Calculated properties

Calculations on the band of the rock of CH3 bonded to Si (the 3rd highest in wavenumber of 3 such; one mode per cell) at the reacting site after the step O-H* + SiMe3(NMe2) → O-SiMe3* + HNMe2 on hydroxylated (0001) surface of wurtzite ZnO with 5.6 bridging OH groups per nm² (1.1 nm² cell) with rev-vdW-DF2 (remark: such values missed their lab check in r2SCAN+rVV10; the slab has an unscreened polarization field; the product may have lower forms) yield a harmonic vibrational frequency of 641 cm^-1. With HSE06 at r2SCAN's lattice, we obtain for the N self-interstitial ($\mathrm{N_{i}}$) in AlN (aluminum nitride) (charge 0, Cs symmetry, local vibrational mode: the only one, mainly a stretch of N-N) a harmonic frequency of 1306 cm^-1.